Simulation summary

Within r2SCAN, the fcc Rh Σ11 (113)[1-10] symmetric tilt GB with O at the boundary (solute coverage 1.19 atoms/nm²) (remark: this method missed its lab check) is found to have an E_seg at the most stable site (reference: most stable site in bulk Rh, negative = bound) of -0.64 eV.
H diffusion along the coincidence interface of Rh(111) with Al-terminated α-Al2O3(0001) (domain-matched at 3:1 surface unit cells, 30° twist, Al2O3 carrying strains of -2.2% and -2.2%) was studied in RPBE (remark: the same calculation in r2SCAN missed its lab check; an idealized interface; the cell's two interfaces act on each other across the thin layer), where its solute segregation energy from the preferred site in bulk rhodium (negative for binding) equals -0.02 eV.
C diffusion along the coincidence interface of Rh(111) with Ti-terminated TiN(111) (matched at 16:13 surface cells, rotated by 13.9°, TiN strained by -0.4% and -0.4%) was studied in PBEsol (remark: the same calculation in r2SCAN missed its lab check; an idealized interface; metastable, as the host can rebuild around the defect), where its solute segregation energy from the preferred site in bulk rhodium (negative for binding) equals -0.78 eV.